Computed values

When LaRu2Si(001) surface in I4_1/amd, No. 141 is calculated with RPBE (remark: on the La side of (001), next to La), the DFT-RPBE N2 dissociation barrier starting from the gas-phase molecule is 0.14 eV.
When Sc2Ni3Ga(10-12) surface in P6_3/mmc, No. 194 is calculated with RPBE (remark: on (10−12), next to Ni and Sc), the DFT-RPBE N2 dissociation barrier starting from the gas-phase molecule is 0.36 eV, the RPBE energy barrier for N2 dissociation from the molecularly adsorbed state is 0.86 eV, the N2 dissociation TS energy (RPBE) is 0.36 eV and the RPBE dissociative adsorption energy of N2 (adjacent fragments) is -0.53 eV.
When Mg4Ni4RuRh3In4(110) surface in P-43m, No. 215 is calculated with RPBE (remark: on the Mg2Ni2RuRhIn2 side of (110), next to Mg, Ni and Ru), the DFT-RPBE N2 dissociation barrier starting from the gas-phase molecule is 1.94 eV, the RPBE energy barrier for N2 dissociation from the molecularly adsorbed state is 2.76 eV and the N2 dissociation TS energy (RPBE) is 1.94 eV.
We ran RPBE on Y3Ru2In(110) surface in Cmcm, No. 63 (remark: on (110), nearest to Y) and found that its DFT-RPBE N2 dissociation barrier starting from the gas-phase molecule is 0.05 eV.